formula  symmetry  case  method  ionisation energy [eV]
tetragonal SnPb2Se3  No. 139  (100)-oriented surface, d_slab = 4.3 Å  PBEsol  4.74
CdZnTe2  -  (110) film, about 9 Å thick  revPBE  5.14
beta-NaFeO2-type LISe  -  (010)-oriented surface, d_slab = 12.6 Å  PBEsol+D3(BJ)  6.03
rock-salt RbF  Fm-3m  (001) surface, 17.2 Å film  PBE  5.68
tetragonal ZnLaSbO  No. 129  (100)-oriented surface, d_slab = 4.2 Å  HSEsol  3.95
monoclinic BiSb5Te9  No. 8  2D form, 1-layer-thick film  r²SCAN+D3(BJ)-ATM  5.13
orthorhombic ordered Mg0.6Zn0.4O  No. 71  (010)-oriented surface, d_slab = 8.6 Å  PBE  5.19
monoclinic In2AlCu3O6  No. 12  (010)-oriented surface, d_slab = 4.7 Å  PBE  4.14